Calculated properties

At the r²SCAN level, Ti8CuC4 in C2/m, No. 12 shows a main component Vzz of the EFG tensor at Cu of 1.52 ×10²¹ V/m², a Cu quadrupolar asymmetry parameter ηQ of 0.73, a Cu quadrupolar coupling constant CQ (absolute value) of 8.10 MHz and a maximum copper nuclear quadrupole resonance (NQR) frequency of 4.39 MHz.
At the r2SCAN+rVV10 level, AcTeCl in Pnma, No. 62 shows a Te 5p-band center vs. VBM (occupied states) of -1.37 eV, a Cl 3p electron count per atom (filled states) of 5.3 and a Cl 3p-band center vs. VBM (occupied states) of -4.33 eV.